PBEsol gives the (010) surface of Ti9Se2 (Pbam) (7.7 Å film) a density of states within about 0.2 eV of the Fermi energy of 1.535 states/eV per atom.
r2SCAN gives TiTaSi$_{4}$ (110) (F222) (t$_{film}$ = 4.1 Å) (remark: doubtful) a density of states within about 0.2 eV of the Fermi energy of 0.622 states/eV per atom.
PBEsol gives Pd (111) (t$_{film}$ = 13.4 Å) a density of states within about 0.2 eV of the Fermi energy of 2.196 states/eV per atom.
WC predicts that W$_{2}$MoSi$_{6}$ (Fmmm) has a density of states within about 0.2 eV of the Fermi energy of 0.076 states/eV per atom.
LDA predicts that SrAg$_{2}$Si$_{2}$ (100) (I4/mmm) (t$_{film}$ = 8.6 Å) (remark: doubtful) has a density of states within about 0.2 eV of the Fermi energy of 0.395 states/eV per atom.
PBE predicts that C40 TaSi$_{2}$ (0001) (P6$_{2}$22) (t$_{film}$ = 11.0 Å) has a density of states within about 0.2 eV of the Fermi energy of 0.736 states/eV per atom.
PBE predicts that a sheet of NbWS4 (Pm) (2 layers) has a density of states within about 0.2 eV of the Fermi energy of 0.368 states/eV per atom.
r2SCAN predicts that InSn (P6$_{3}$/mmc) (remark: doubtful) has a density of states within about 0.2 eV of the Fermi energy of 0.542 states/eV per atom and a mean Fermi speed of 11.04 10⁵ m/s.
r2SCAN gives B2 SiCo (110) (t$_{film}$ = 5.9 Å) a density of states within about 0.2 eV of the Fermi energy of 0.430 states/eV per atom, a DOS spin polarization near E$_{F}$ of -7.13 % and a maximum atom-resolved spin moment of 0.801 Bohr magnetons.
r2SCAN predicts that a (100) film of TiSi (about 11 Å thick, with Zr for the outermost Ti) (remark: doubtful) has a density of states within about 0.2 eV of the Fermi energy of 0.495 states/eV per atom.
RPBE predicts that TiNiGeSi (Pmn21) has a density of states within about 0.2 eV of the Fermi energy of 0.340 states/eV per atom.
PBEsol predicts that δ-TiH$_{2}$ (111) (t$_{film}$ = 23.0 Å) has a density of states within about 0.2 eV of the Fermi energy of 0.649 states/eV per atom.
PBEsol gives PtPdGe$_{2}$ (010) (P2$_{1}$/m) (t$_{film}$ = 7.3 Å) a density of states within about 0.2 eV of the Fermi energy of 0.391 states/eV per atom.
PBE predicts that SrFe$_{2}$As$_{2}$ (I4/mmm) has a density of states within about 0.2 eV of the Fermi energy of 0.577 states/eV per atom.
LDA gives a (110) film of FeN (about 9 Å thick, with Mn for the outermost Fe) a density of states within about 0.2 eV of the Fermi energy of 0.511 states/eV per atom.
LDA gives TiSnSe4 (C2/m) a density of states within about 0.2 eV of the Fermi energy of 0.368 states/eV per atom.
LDA predicts that an ultrathin sheet of HfTaSe$_{2}$Te$_{2}$ (Pm) (number of layers: 1) (remark: doubtful) has a density of states within about 0.2 eV of the Fermi energy of 0.509 states/eV per atom.
PBE gives the (110) surface of Co2Pd (I4/mmm) (7.5 Å film) a density of states within about 0.2 eV of the Fermi energy of 1.101 states/eV per atom, a DOS spin polarization near E$_{F}$ of -69.80 % and a maximum atom-resolved spin moment of 1.994 Bohr magnetons.
PBE predicts that the (100) surface of D022 VAl3 (I4/mmm) (7.5 Å film) has a density of states within about 0.2 eV of the Fermi energy of 0.815 states/eV per atom.
PBE+D3(BJ) predicts that ZrSnS2Se2 (Cm) has a density of states within about 0.2 eV of the Fermi energy of 0.184 states/eV per atom.
PBEsol predicts that CSi$_{7}$ (010) (Cm) (t$_{film}$ = 5.4 Å) has a density of states within about 0.2 eV of the Fermi energy of 0.214 states/eV per atom.
PBE gives Re2C (P63/mmc) a density of states within about 0.2 eV of the Fermi energy of 0.237 states/eV per atom.
PBE predicts that TaIrSi2 (Pmn21) has a density of states within about 0.2 eV of the Fermi energy of 0.395 states/eV per atom.
LDA predicts that the (110) surface of rock-salt TiN (Fm-3m) (10.5 Å film) has a density of states within about 0.2 eV of the Fermi energy of 0.471 states/eV per atom.
PBE predicts that Ru (0001) (t$_{film}$ = 8.5 Å) has a density of states within about 0.2 eV of the Fermi energy of 1.281 states/eV per atom.
r2SCAN predicts that Ti$_{2}$Ni$_{2}$In (100) (P4$_{2}$/mnm) (t$_{film}$ = 13.7 Å) has a density of states within about 0.2 eV of the Fermi energy of 0.839 states/eV per atom.
PBEsol predicts that the (10-10) surface of AuAg (R-3m) (5.9 Å film) has a density of states within about 0.2 eV of the Fermi energy of 0.396 states/eV per atom.
PBE gives Ni$_{2}$Ge (11$\bar{2}$0) (P6$_{3}$/mmc) (t$_{film}$ = 7.9 Å) a density of states within about 0.2 eV of the Fermi energy of 0.673 states/eV per atom.
PBEsol gives ordered PtGe$_{0.5}$Si$_{0.5}$ (010) (P2$_{1}$/m) (t$_{film}$ = 7.3 Å) a density of states within about 0.2 eV of the Fermi energy of 0.382 states/eV per atom.
PW91 predicts that L12 LaTl$_{3}$ (111) (t$_{film}$ = 8.3 Å) has a density of states within about 0.2 eV of the Fermi energy of 0.945 states/eV per atom.
LDA gives AuCu3-type YIn$_{3}$ (Pm$\bar{3}$m) a density of states within about 0.2 eV of the Fermi energy of 0.448 states/eV per atom.
LDA gives Ge$_{2}$SiC (P3m1) a density of states within about 0.2 eV of the Fermi energy of 0.140 states/eV per atom.